- Sr3MgIrO6 (space group R-3c), at 300 K: DFT (r2SCAN) phonon thermal conductivity 3.9 W/m·K, lattice contribution to thermal conductivity in the isotopically pure limit 3.9 W/m·K, lattice thermal conductivity at a grain size of 100 nm 3.1 W/m·K, lattice thermal diffusivity α_L 1.5 mm²/s, isochoric heat capacity Cv 2.55 MJ/(m³ K), heat-capacity-weighted phonon–phonon linewidth in per cent of frequency 3.0
- Al2GeO4F2 (space group Pnma), at 300 K: DFT (r2SCAN) a-axis lattice thermal conductivity 22 W/m·K, b-axis lattice thermal conductivity 21 W/m·K, c-axis phonon thermal conductivity k_ph 22 W/m·K
- titanite-type CaAlSiO4F, at 300 kelvin: DFT (r2SCAN) a-axis lattice thermal conductivity 8.1 W/m·K, b-axis lattice thermal conductivity 7.6 W/m·K, c-axis phonon thermal conductivity k_ph 5.9 W/m·K
- InO (space group I4/mmm), at 600 K: DFT (r2SCAN) a-axis lattice thermal conductivity 11 W/m·K, b-axis lattice thermal conductivity 11 W/m·K, c-axis phonon thermal conductivity k_ph 9.0 W/m·K
- AlF3 (aluminum fluoride) (space group Im-3, cubic), at 300 kelvin: DFT (r2SCAN) phonon thermal conductivity 15 W/m·K, lattice contribution to thermal conductivity in the isotopically pure limit 15 W/m·K, lattice thermal conductivity at a grain size of 100 nm 13 W/m·K, lattice thermal diffusivity α_L 5.4 mm²/s, isochoric heat capacity Cv 2.79 MJ/(m³ K), heat-capacity-weighted phonon–phonon linewidth in per cent of frequency 1.2; vs observed: AlF3 (phase not stated): thermal conductivity 0.31 W/(m K) (cross-plane, 0.194-0.544 um film on sapphire)
- monoclinic zinc diarsenide, at 600 kelvin: DFT (r2SCAN) phonon thermal conductivity 4.8 W/m·K, lattice contribution to thermal conductivity in the isotopically pure limit 4.9 W/m·K, lattice thermal conductivity at a grain size of 100 nm 2.6 W/m·K, lattice thermal diffusivity α_L 2.8 mm²/s, isochoric heat capacity Cv 1.75 MJ/(m³ K), heat-capacity-weighted phonon–phonon linewidth in per cent of frequency 2.4
- BaSrMg2Si2 (space group P4mm, tetragonal), at 300 kelvin: DFT (r2SCAN) (remark: metallic, and in good metals electrons carry most of the heat; the lattice part leaves out scattering by electrons, so may be too high) phonon thermal conductivity 3.6 W/m·K, lattice contribution to thermal conductivity in the isotopically pure limit 3.6 W/m·K, lattice thermal conductivity at a grain size of 100 nm 2.3 W/m·K, lattice thermal diffusivity α_L 2.5 mm²/s, isochoric heat capacity Cv 1.42 MJ/(m³ K), heat-capacity-weighted phonon–phonon linewidth in per cent of frequency 1.7
- CdBeTe2 (space group Pmc21), at 600 K: r2SCAN+rVV10 a-axis lattice thermal conductivity 3.7 W/m·K, b-axis lattice thermal conductivity 2.7 W/m·K, c-axis phonon thermal conductivity k_ph 2.8 W/m·K
- CaLa2Se4 (space group I-42d, tetragonal), at 300 kelvin: r2SCAN+rVV10 a-axis lattice thermal conductivity 1.5 W/m·K, b-axis lattice thermal conductivity 1.5 W/m·K, c-axis phonon thermal conductivity k_ph 1.5 W/m·K
- Tb2OS2 (space group P21/c, monoclinic), at 600 kelvin: DFT (r2SCAN) phonon thermal conductivity 1.9 W/m·K, lattice contribution to thermal conductivity in the isotopically pure limit 1.9 W/m·K, lattice thermal conductivity at a grain size of 100 nm 1.5 W/m·K, lattice thermal diffusivity α_L 0.94 mm²/s, isochoric heat capacity Cv 2.06 MJ/(m³ K), heat-capacity-weighted phonon–phonon linewidth in per cent of frequency 3.4
- Be2TeSe (space group I-42d), at 300 K: DFT (r2SCAN) a-axis lattice thermal conductivity 42 W/m·K, b-axis lattice thermal conductivity 42 W/m·K, c-axis phonon thermal conductivity k_ph 43 W/m·K
- pyrochlore praseodymium stannate, at 600 kelvin: DFT (r2SCAN) phonon thermal conductivity 3.1 W/m·K, lattice contribution to thermal conductivity in the isotopically pure limit 3.1 W/m·K, lattice thermal conductivity at a grain size of 100 nm 2.2 W/m·K, lattice thermal diffusivity α_L 1.1 mm²/s, isochoric heat capacity Cv 2.81 MJ/(m³ K), heat-capacity-weighted phonon–phonon linewidth in per cent of frequency 5.5
- Cu2Ga2TeS3 (space group C2, monoclinic), at 300 kelvin: DFT (r2SCAN) phonon thermal conductivity 7.8 W/m·K, lattice contribution to thermal conductivity in the isotopically pure limit 7.9 W/m·K, lattice thermal conductivity at a grain size of 100 nm 3.2 W/m·K, lattice thermal diffusivity α_L 4.2 mm²/s, isochoric heat capacity Cv 1.85 MJ/(m³ K), heat-capacity-weighted phonon–phonon linewidth in per cent of frequency 2.7
- tavorite lithium cobalt fluorosulfate, at 300 kelvin: r2SCAN+U phonon thermal conductivity 3.3 W/m·K, lattice contribution to thermal conductivity in the isotopically pure limit 3.3 W/m·K, lattice thermal conductivity at a grain size of 100 nm 2.6 W/m·K, lattice thermal diffusivity α_L 1.3 mm²/s, isochoric heat capacity Cv 2.57 MJ/(m³ K), heat-capacity-weighted phonon–phonon linewidth in per cent of frequency 2.9
- Hf3Ni4Sb2As2 (space group I-42m, tetragonal), at 300 kelvin: DFT (r2SCAN) phonon thermal conductivity 6.5 W/m·K, lattice contribution to thermal conductivity in the isotopically pure limit 6.6 W/m·K, lattice thermal conductivity at a grain size of 100 nm 3.7 W/m·K, lattice thermal diffusivity α_L 3.1 mm²/s, isochoric heat capacity Cv 2.11 MJ/(m³ K), heat-capacity-weighted phonon–phonon linewidth in per cent of frequency 0.83
- NaTbS2 (space group R-3m), at 600 K: DFT (r2SCAN) phonon thermal conductivity 1.9 W/m·K, lattice contribution to thermal conductivity in the isotopically pure limit 1.9 W/m·K, lattice thermal conductivity at a grain size of 100 nm 1.6 W/m·K, lattice thermal diffusivity α_L 1.1 mm²/s, isochoric heat capacity Cv 1.78 MJ/(m³ K), heat-capacity-weighted phonon–phonon linewidth in per cent of frequency 5.3
- TlMnCl3 (thallium manganese chloride) (space group Pnma, orthorhombic), at 300 kelvin: r2SCAN+U+rVV10 a-axis lattice thermal conductivity 0.54 W/m·K, b-axis lattice thermal conductivity 1.1 W/m·K, c-axis phonon thermal conductivity k_ph 0.57 W/m·K
- CuCo4GaS8 (space group F-43m, cubic), at 600 kelvin: DFT (r2SCAN) phonon thermal conductivity 9.4 W/m·K, lattice contribution to thermal conductivity in the isotopically pure limit 9.4 W/m·K, lattice thermal conductivity at a grain size of 100 nm 5.3 W/m·K, lattice thermal diffusivity α_L 3.7 mm²/s, isochoric heat capacity Cv 2.57 MJ/(m³ K), heat-capacity-weighted phonon–phonon linewidth in per cent of frequency 1.3
- Al2GeO4 (space group Ama2, orthorhombic), at 300 kelvin: DFT (r2SCAN) a-axis lattice thermal conductivity 10 W/m·K, b-axis lattice thermal conductivity 9.4 W/m·K, c-axis phonon thermal conductivity k_ph 15 W/m·K
- BiCrSnO6 (space group P42nm, tetragonal), at 600 kelvin: r2SCAN+U a-axis lattice thermal conductivity 8.7 W/m·K, b-axis lattice thermal conductivity 8.7 W/m·K, c-axis phonon thermal conductivity k_ph 9.4 W/m·K
- Sr3Bi2Se6 (space group R-3m, rhombohedral), at 300 kelvin: r2SCAN+rVV10 phonon thermal conductivity 1.9 W/m·K, lattice contribution to thermal conductivity in the isotopically pure limit 1.9 W/m·K, lattice thermal conductivity at a grain size of 100 nm 1.5 W/m·K, lattice thermal diffusivity α_L 1.4 mm²/s, isochoric heat capacity Cv 1.35 MJ/(m³ K), heat-capacity-weighted phonon–phonon linewidth in per cent of frequency 2.2
- PtSn3S8 (space group R-3m, rhombohedral), at 300 kelvin: r2SCAN+rVV10 a-axis lattice thermal conductivity 20 W/m·K, b-axis lattice thermal conductivity 20 W/m·K, c-axis phonon thermal conductivity k_ph 2.2 W/m·K
- SrIn2O4 (strontium indate) (space group Pnma, orthorhombic), at 300 kelvin: DFT (r2SCAN) phonon thermal conductivity 7.1 W/m·K, lattice contribution to thermal conductivity in the isotopically pure limit 7.2 W/m·K, lattice thermal conductivity at a grain size of 100 nm 4.9 W/m·K, lattice thermal diffusivity α_L 2.8 mm²/s, isochoric heat capacity Cv 2.58 MJ/(m³ K), heat-capacity-weighted phonon–phonon linewidth in per cent of frequency 2.1
- CuSeO4 (copper selenate) (space group Pnma, orthorhombic), at 600 kelvin: DFT (r2SCAN) phonon thermal conductivity 1.5 W/m·K, lattice contribution to thermal conductivity in the isotopically pure limit 1.5 W/m·K, lattice thermal conductivity at a grain size of 100 nm 1.4 W/m·K, lattice thermal diffusivity α_L 0.49 mm²/s, isochoric heat capacity Cv 3.04 MJ/(m³ K), heat-capacity-weighted phonon–phonon linewidth in per cent of frequency 7.5